Computed values

r²SCAN+DMFT at 300 K with a fixed double counting run on Mn₅B₃ (I4/mcm, no. 140), double counting: fixed, kelvin: 300 finished: magnetic-ion share of the DMFT DOS at the gap edge where that share is smaller (0 if gapless or if a wide band sets the gap) = 0.00 %
r²SCAN+DMFT at 600 K run on Nb₃Ba₄O₁₀ (I4/mmm, no. 139), double counting: following, kelvin: 600 finished: magnetic-ion share of the DMFT DOS at the gap edge where that share is smaller (0 if gapless or if a wide band sets the gap) = 0.00 %
r²SCAN+DMFT at 600 K with a fixed double counting run on MnHf₂ (Fd3̄m, no. 227), double counting: fixed, kelvin: 600 finished: magnetic-ion share of the DMFT DOS at the gap edge where that share is smaller (0 if gapless or if a wide band sets the gap) = 0.00 %
r²SCAN+DMFT at 600 K with a fixed double counting run on Al₄Fe₃Mn (P4/mmm, no. 123), double counting: fixed, kelvin: 600 finished: magnetic-ion share of the DMFT DOS at the gap edge where that share is smaller (0 if gapless or if a wide band sets the gap) = 0.00 %
r²SCAN+DMFT at 600 K with J = 1 eV and a fixed double counting run on MnFeAl (P4/nmm), j: 1.0, double counting: fixed, kelvin: 600 finished: magnetic-ion share of the DMFT DOS at the gap edge where that share is smaller (0 if gapless or if a wide band sets the gap) = 0.00 %
r²SCAN+DMFT at 600 K run on inverse spinel copper cobaltite (Imma, no. 74), double counting: following, kelvin: 600 finished: magnetic-ion share of the DMFT DOS at the gap edge where that share is smaller (0 if gapless or if a wide band sets the gap) = 5 %
r²SCAN+DMFT at 600 K with a fixed double counting run on Mn₆Si₂B (P6̄2m, no. 189), double counting: fixed, kelvin: 600 finished: magnetic-ion share of the DMFT DOS at the gap edge where that share is smaller (0 if gapless or if a wide band sets the gap) = 0.00 %
r²SCAN+DMFT at 600 K with a fixed double counting run on γ′-Ni3Al (Pm-3m), double counting: fixed, kelvin: 600 finished: magnetic-ion share of the DMFT DOS at the gap edge where that share is smaller (0 if gapless or if a wide band sets the gap) = 0.00 %
r²SCAN+DMFT at 600 K with J = 1 eV and a fixed double counting run on V5Mn6Ga (Immm), j: 1.0, double counting: fixed, kelvin: 600 finished: magnetic-ion share of the DMFT DOS at the gap edge where that share is smaller (0 if gapless or if a wide band sets the gap) = 0.00 %
r²SCAN+DMFT at 600 K with a fixed double counting run on Heusler FeCo₂Si, double counting: fixed, kelvin: 600 finished: magnetic-ion share of the DMFT DOS at the gap edge where that share is smaller (0 if gapless or if a wide band sets the gap) = 0.00 %
r²SCAN+DMFT at 600 K with a fixed double counting run on CoFe₆Mn (R3̄m, no. 166), double counting: fixed, kelvin: 600 finished: magnetic-ion share of the DMFT DOS at the gap edge where that share is smaller (0 if gapless or if a wide band sets the gap) = 0.00 %
r²SCAN+DMFT at 600 K with a fixed double counting run on Co₂La₂Te (P6₃/mmc, no. 194), double counting: fixed, kelvin: 600 finished: magnetic-ion share of the DMFT DOS at the gap edge where that share is smaller (0 if gapless or if a wide band sets the gap) = 0.00 %
r²SCAN+DMFT at 600 K with a fixed double counting run on AlCo₃Fe₂ (P3̄m1, no. 164), double counting: fixed, kelvin: 600 finished: magnetic-ion share of the DMFT DOS at the gap edge where that share is smaller (0 if gapless or if a wide band sets the gap) = 0.00 %
r²SCAN+DMFT at 600 K run on VMn₂Ge (Fm3̄m, no. 225), double counting: following, kelvin: 600 finished: magnetic-ion share of the DMFT DOS at the gap edge where that share is smaller (0 if gapless or if a wide band sets the gap) = 0.00 %
r²SCAN+DMFT at 600 K with a fixed double counting run on Co₃MnB₄ (Pm, no. 6), double counting: fixed, kelvin: 600 finished: magnetic-ion share of the DMFT DOS at the gap edge where that share is smaller (0 if gapless or if a wide band sets the gap) = 0.00 %
r²SCAN+DMFT at 600 K with a fixed double counting run on FeGaAl (Pmmm), double counting: fixed, kelvin: 600 finished: magnetic-ion share of the DMFT DOS at the gap edge where that share is smaller (0 if gapless or if a wide band sets the gap) = 0.00 %
r²SCAN+DMFT at 600 K with a fixed double counting run on MnHf₃N (Cmcm, no. 63), double counting: fixed, kelvin: 600 finished: magnetic-ion share of the DMFT DOS at the gap edge where that share is smaller (0 if gapless or if a wide band sets the gap) = 0.00 %
r²SCAN+DMFT at 600 K run on Ti₂NiO₅ (Cmcm, no. 63), double counting: following, kelvin: 600 finished: magnetic-ion share of the DMFT DOS at the gap edge where that share is smaller (0 if gapless or if a wide band sets the gap) = 0.00 %
r²SCAN+DMFT at 600 K run on IrNiO₄ (Cmmm, no. 65), double counting: following, kelvin: 600 finished: magnetic-ion share of the DMFT DOS at the gap edge where that share is smaller (0 if gapless or if a wide band sets the gap) = 0.00 %
r²SCAN+DMFT at 600 K with J = 0.95 eV and a fixed double counting run on V2MnSi6 (C222), j: 0.95, double counting: fixed, kelvin: 600 finished: magnetic-ion share of the DMFT DOS at the gap edge where that share is smaller (0 if gapless or if a wide band sets the gap) = 0.00 %
r²SCAN+DMFT at 600 K with a fixed double counting run on FeGa4Al (I4/mcm), double counting: fixed, kelvin: 600 finished: magnetic-ion share of the DMFT DOS at the gap edge where that share is smaller (0 if gapless or if a wide band sets the gap) = 0.00 %
r²SCAN+DMFT at 600 K run on Ru₆Ca₄O₁₉ (I23, no. 197), double counting: following, kelvin: 600 finished: magnetic-ion share of the DMFT DOS at the gap edge where that share is smaller (0 if gapless or if a wide band sets the gap) = 0.00 %
r²SCAN+DMFT at 600 K run on perovskite CrCaO₃, double counting: following, kelvin: 600 finished: magnetic-ion share of the DMFT DOS at the gap edge where that share is smaller (0 if gapless or if a wide band sets the gap) = 0.00 %
r²SCAN+DMFT at 600 K run on CrHgTeO₆ (C2/c, no. 15), double counting: following, kelvin: 600 finished: magnetic-ion share of the DMFT DOS at the gap edge where that share is smaller (0 if gapless or if a wide band sets the gap) = 68 %